Calculated properties

[transition-state theory on r2SCAN+rVV10] OSG network (SiCOH) of composition Si32C16O48H32 whose bridging units are 25% CH2, reaction Si-O + HCl → Si-Cl + H-O of one molecule with one Si-O bond, r(Si–O) = 1.63 Å, θ(Si–O–Si) = 148°, one bond selected for low E_product, attacked Si CN = 3 (O) + 1 (C), leaving O CN = 2 (Si) (remark: not checked against measurements; the glass is a bond-switching model; rough, as the saddle's unstable mode wasn't resolved; no tunnelling or back reaction): log10 of the prefactor in s⁻¹ (including the zero-point term, 25 °C) = 10.9, log10 of the rate constant in s⁻¹ (once the molecule is beside the bond, 400 °C) = -0.8, log10 of the rate per bond in s⁻¹ (in equilibrium with the gas at 1 bar, 400 °C) = -6.9, log10 of the prefactor in s⁻¹ (including the zero-point term, 400 °C) = 11.5, log10 of the rate constant in s⁻¹ (once the molecule is beside the bond, 900 °C) = 4.6, log10 of the rate per bond in s⁻¹ (in equilibrium with the gas at 1 bar, 900 °C) = -1.7